DFT results

According to DFT-r2SCAN, an added fluorine atom in amorphous Cu50Ta50 (one cell, deepest site, neighbors: Ta (2.11 Å), Ta (2.15 Å), Ta (2.24 Å), Ta (2.57 Å), ZPE excluded) (remark: not checked against measurements; a learned potential made the glass) has a solution energy at the most stable site (per atom, from F2 gas) of -2.79 eV.